Calculated properties

[harmonic transition-state theory on RPBE//rev-vdW-DF2] surface reaction Ti(NH)Br₂_ads → TiNBr₂_ads + H_ads on TiN(100), N/Ti termination: log10 of the forward rate constant in s⁻¹ (200 °C) = -0.6, log10 of the forward rate constant in s⁻¹ (300 °C) = 1.7, log10 of the forward rate constant in s⁻¹ (400 °C) = 3.3, log10 of the backward rate constant in s⁻¹ (300 °C, per site at unit coverages) = 7.3
[harmonic transition-state theory on r2SCAN+rVV10//rev-vdW-DF2] the reaction cyclo[C(CCH3)CCHCHCH]* → cyclo[C(CCH2)CCHCHCH]* + H* on Si-terminated NiSi2(111) (remark: the same calculation in rev-vdW-DF2 missed its lab check on barriers): log10 of the forward rate constant in s⁻¹ (200 °C) = 1.0, log10 of the forward rate constant in s⁻¹ (300 °C) = 3.0, log10 of the forward rate constant in s⁻¹ (400 °C) = 4.4, log10 of the backward rate constant in s⁻¹ (300 °C, per site at unit coverages) = 6.2
[harmonic transition-state theory on RPBE//rev-vdW-DF2] Mo(PF₂)₂(PF₃)(a) → Mo(PF₂)₂(a) + PF₃(a) on the molybdenum (110) surface (remark: a ligand is bound by another atom than usual; the saddle is mainly another motion than the bond's breaking; a reactant or product has no intact minimum; further bonds break past the saddle): log10 of the forward rate constant in s⁻¹ (200 °C) = 12.1, log10 of the forward rate constant in s⁻¹ (300 °C) = 12.2, log10 of the forward rate constant in s⁻¹ (400 °C) = 12.3
[harmonic transition-state theory on r2SCAN+rVV10//rev-vdW-DF2] HCO* → CH* + O* step on the Si-terminated PtSi(011) slab (axes b < a < c) (remark: the same calculation in rev-vdW-DF2 missed its lab check on barriers): log10 of the forward rate constant in s⁻¹ (200 °C) = -0.4, log10 of the forward rate constant in s⁻¹ (300 °C) = 2.1, log10 of the forward rate constant in s⁻¹ (400 °C) = 3.8
[harmonic transition-state theory on rev-vdW-DF2] reaction Al(dmap)Cl* → Al(dmap)* + Cl* on Al-terminated θ-CuAl2(001), dmap: 1-dimethylamino-2-propoxide (remark: this method missed its lab check on barriers; the surface itself rearranges; an earlier saddle may be higher): log10 of the forward rate constant in s⁻¹ (200 °C) = 7.1, log10 of the forward rate constant in s⁻¹ (300 °C) = 8.0, log10 of the forward rate constant in s⁻¹ (400 °C) = 8.7, log10 of the backward rate constant in s⁻¹ (300 °C, per site at unit coverages) = 10.8
[harmonic transition-state theory on rev-vdW-DF2] elementary step cyclo[C(CH₂)CHCHCHCH]* + O* -> cyclo[C(CH)CHCHCHCH]* + OH* on the Ir(111) surface (remark: this method missed its lab check on barriers): log10 of the forward rate constant in s⁻¹ (200 °C, per site at unit coverages) = -1.9, log10 of the forward rate constant in s⁻¹ (300 °C, per site at unit coverages) = 0.7, log10 of the forward rate constant in s⁻¹ (400 °C, per site at unit coverages) = 2.6, log10 of the backward rate constant in s⁻¹ (300 °C, per site at unit coverages) = 7.9
[harmonic transition-state theory on r2SCAN+rVV10//rev-vdW-DF2] reaction AlH(Cp)* → Al(Cp)* + H* on Al-terminated γ-TiAl(110) (remark: the same calculation in rev-vdW-DF2 missed its lab check on barriers; the slab's lower magnetic state isn't used): log10 of the forward rate constant in s⁻¹ (200 °C) = 8.1, log10 of the forward rate constant in s⁻¹ (300 °C) = 9.1, log10 of the forward rate constant in s⁻¹ (400 °C) = 9.8, log10 of the backward rate constant in s⁻¹ (300 °C, per site at unit coverages) = 4.1
[harmonic transition-state theory on rev-vdW-DF2] splitting of chemisorbed SiHF₃ into adsorbed SiHF₂ and a fluorine adatom on Si-terminated NbSi₂(10-12) (remark: this method missed its lab check on barriers): log10 of the forward rate constant in s⁻¹ (200 °C) = 8.8, log10 of the forward rate constant in s⁻¹ (300 °C) = 9.3, log10 of the forward rate constant in s⁻¹ (400 °C) = 9.7, log10 of the backward rate constant in s⁻¹ (300 °C, per site at unit coverages) = 8.0, log10 of the reaction probability per collision from the gas (300 °C) = -4.0
[harmonic transition-state theory on RPBE//rev-vdW-DF2] the reaction NH* + O* → OH* + N* on Si-terminated CoSi2(111) precovered with 16.1 Si per nm², 1.12 nm² cell: log10 of the forward rate constant in s⁻¹ (200 °C, per site at unit coverages) = 10.7, log10 of the forward rate constant in s⁻¹ (300 °C, per site at unit coverages) = 11.1, log10 of the forward rate constant in s⁻¹ (400 °C, per site at unit coverages) = 11.3
[harmonic transition-state theory on optB88-vdW//rev-vdW-DF2] dissociation step *CHC → *CH + *C on the (0001) facet of Ru (remark: the same calculation in rev-vdW-DF2 missed its lab check on barriers): log10 of the forward rate constant in s⁻¹ (200 °C) = 2.2, log10 of the forward rate constant in s⁻¹ (300 °C) = 4.0, log10 of the forward rate constant in s⁻¹ (400 °C) = 5.4, log10 of the backward rate constant in s⁻¹ (300 °C, per site at unit coverages) = 1.1
[harmonic transition-state theory on RPBE//rev-vdW-DF2] surface reaction Ta(CH₃)₃Cl₂(ads) + H(ads) → Ta(CH₃)₂Cl₂(ads) + CH₄(ads) on N-terminated ε-TaN(10-11) (remark: a lower path, on which other bonds change too, may exist; a much lower path may exist): log10 of the forward rate constant in s⁻¹ (200 °C, per site at unit coverages) = -5.2, log10 of the forward rate constant in s⁻¹ (300 °C, per site at unit coverages) = -2.0, log10 of the forward rate constant in s⁻¹ (400 °C, per site at unit coverages) = 0.2, log10 of the backward rate constant in s⁻¹ (300 °C, per site at unit coverages) = -4.8
[harmonic transition-state theory on RPBE//rev-vdW-DF2] the reaction CH3NH* → CH3* + NH* on Si-terminated C54-TiSi2(111): log10 of the forward rate constant in s⁻¹ (200 °C) = -5.1, log10 of the forward rate constant in s⁻¹ (300 °C) = -1.8, log10 of the forward rate constant in s⁻¹ (400 °C) = 0.5
[harmonic transition-state theory on RPBE//rev-vdW-DF2] *RhCl₃ + *H → *RhCl₂ + *HCl on the mixed Al/Rh-terminated RhAl(110) surface (remark: only an estimate, as no saddle converged): log10 of the forward rate constant in s⁻¹ (200 °C, per site at unit coverages) = 8.9, log10 of the forward rate constant in s⁻¹ (300 °C, per site at unit coverages) = 9.7, log10 of the forward rate constant in s⁻¹ (400 °C, per site at unit coverages) = 10.2, log10 of the backward rate constant in s⁻¹ (300 °C, per site at unit coverages) = 10.2
[harmonic transition-state theory on rev-vdW-DF2] the reaction CH3OH* → CH3* + OH* on Mo/N-terminated β-Mo2N(001) (remark: this method missed its lab check on barriers): log10 of the forward rate constant in s⁻¹ (200 °C) = 0.4, log10 of the forward rate constant in s⁻¹ (300 °C) = 2.6, log10 of the forward rate constant in s⁻¹ (400 °C) = 4.2, log10 of the backward rate constant in s⁻¹ (300 °C, per site at unit coverages) = -6.7, log10 of the reaction probability per collision from the gas (300 °C) = -5.5
[harmonic transition-state theory on RPBE//rev-vdW-DF2] RhCl(CO)₂ + Al → Rh(CO)₂ + AlCl reaction with all species adsorbed on Rh(111) (remark: the saddle is only one stage's, and another may be higher; DFT didn't follow the whole path): log10 of the forward rate constant in s⁻¹ (200 °C, per site at unit coverages) = 11.1, log10 of the forward rate constant in s⁻¹ (300 °C, per site at unit coverages) = 11.4, log10 of the forward rate constant in s⁻¹ (400 °C, per site at unit coverages) = 11.6, log10 of the backward rate constant in s⁻¹ (300 °C, per site at unit coverages) = 1.5
[harmonic transition-state theory on optB88-vdW//rev-vdW-DF2] reaction Al(iPr-amd)I* → Al(iPr-amd)* + I* on Al/Ni-terminated NiAl(110), iPr-amd: N,N'-diisopropylacetamidinate (remark: the same calculation in rev-vdW-DF2 missed its lab check on barriers; a bond is so stretched that an adsorbate may be little more than its pieces): log10 of the forward rate constant in s⁻¹ (200 °C) = 11.0, log10 of the forward rate constant in s⁻¹ (300 °C) = 11.2, log10 of the forward rate constant in s⁻¹ (400 °C) = 11.3
[harmonic transition-state theory on r2SCAN+rVV10//rev-vdW-DF2] reaction Al(CH3CH(CH2)CH3)2(N(CH3)2)* → Al(CH3CH(CH2)CH3)(N(CH3)2)* + CH3CH(CH2)CH3* on Al-terminated Al3Ti(110) (remark: the same calculation in rev-vdW-DF2 missed its lab check on barriers): log10 of the forward rate constant in s⁻¹ (200 °C) = 11.5, log10 of the forward rate constant in s⁻¹ (300 °C) = 11.6, log10 of the forward rate constant in s⁻¹ (400 °C) = 11.7, log10 of the backward rate constant in s⁻¹ (300 °C, per site at unit coverages) = 8.0, log10 of the reaction probability per collision from the gas (300 °C) = 0.0
[harmonic transition-state theory on rev-vdW-DF2] surface reaction CHNH₂_ads → CHNH_ads + H_ads on CoAl(110), Al/Co termination (remark: this method missed its lab check on barriers): log10 of the forward rate constant in s⁻¹ (200 °C) = 6.4, log10 of the forward rate constant in s⁻¹ (300 °C) = 7.6, log10 of the forward rate constant in s⁻¹ (400 °C) = 8.5, log10 of the backward rate constant in s⁻¹ (300 °C, per site at unit coverages) = -2.4
[harmonic transition-state theory on rev-vdW-DF2] *CH₂CN → *CHCN + *H over Cu(111) (remark: this method missed its lab check on barriers): log10 of the forward rate constant in s⁻¹ (200 °C) = -0.5, log10 of the forward rate constant in s⁻¹ (300 °C) = 1.8, log10 of the forward rate constant in s⁻¹ (400 °C) = 3.5, log10 of the backward rate constant in s⁻¹ (300 °C, per site at unit coverages) = 6.4
[harmonic transition-state theory on r2SCAN+rVV10//rev-vdW-DF2] splitting of chemisorbed Al(CH₃)Cl₂ into adsorbed Al(CH₃)Cl and a chlorine adatom on Al-terminated Al₃Ta(110) (remark: the same calculation in rev-vdW-DF2 missed its lab check on barriers): log10 of the forward rate constant in s⁻¹ (200 °C) = 6.8, log10 of the forward rate constant in s⁻¹ (300 °C) = 7.9, log10 of the forward rate constant in s⁻¹ (400 °C) = 8.6, log10 of the backward rate constant in s⁻¹ (300 °C, per site at unit coverages) = 12.0, log10 of the reaction probability per collision from the gas (300 °C) = 0.0
[harmonic transition-state theory on optB88-vdW//rev-vdW-DF2] splitting of chemisorbed SiF₃I into adsorbed SiF₃ and an iodine adatom on Si-terminated Mo₃Si(110) (remark: the same calculation in rev-vdW-DF2 missed its lab check on barriers): log10 of the forward rate constant in s⁻¹ (200 °C) = 10.5, log10 of the forward rate constant in s⁻¹ (300 °C) = 10.8, log10 of the forward rate constant in s⁻¹ (400 °C) = 11.0, log10 of the backward rate constant in s⁻¹ (300 °C, per site at unit coverages) = 0.9, log10 of the reaction probability per collision from the gas (300 °C) = -1.0
[harmonic transition-state theory on rev-vdW-DF2] the reaction Al(C2H5)3* → Al(C2H5)2* + C2H5* on Al-terminated RuAl(100) precovered with 4.7 C2H5 per nm², 1.07 nm² cell (remark: this method missed its lab check on clean surfaces' barriers; the barrier may be too high, as the path starts above the reactants' lowest state; the layer rearranges into a higher form than its reference, and a lower one may exist; may be too fast, as any rise to the separated fragments isn't counted): log10 of the forward rate constant in s⁻¹ (200 °C) = -7.4, log10 of the forward rate constant in s⁻¹ (300 °C) = -4.5, log10 of the forward rate constant in s⁻¹ (400 °C) = -2.4, log10 of the reaction probability per collision from the gas (300 °C, if the layer doesn't block it) = -16.9
[harmonic transition-state theory on rev-vdW-DF2] the reaction Ir(Me-amd)(CO)2* → Ir(CH3NC(CH3)NCH2)(CO)2* + H* on Al/Ir-terminated IrAl(110), Me-amd: N,N'-dimethylacetamidinate (remark: this method missed its lab check on barriers): log10 of the forward rate constant in s⁻¹ (200 °C) = 8.5, log10 of the forward rate constant in s⁻¹ (300 °C) = 9.4, log10 of the forward rate constant in s⁻¹ (400 °C) = 10.1, log10 of the backward rate constant in s⁻¹ (300 °C, per site at unit coverages) = 6.4, log10 of the reaction probability per collision from the gas (300 °C) = 0.0